DFT results

Ca$_{2}$CuIn (space group I4/mmm)
functional: r²SCAN
net magnetic moment: 0.0 μB/atom

Al$_{2}$N (space group P6$_{3}$/mmc)
functional: r²SCAN
net magnetic moment: 0.0 μB/atom

Lu2BeO4 (space group Fd-3m)
functional: r²SCAN
net magnetic moment: 0.0 μB/atom

ordered KGe$_{0.5}$Si$_{0.5}$ (space group P23)
functional: r²SCAN
net magnetic moment: 0.0 μB/atom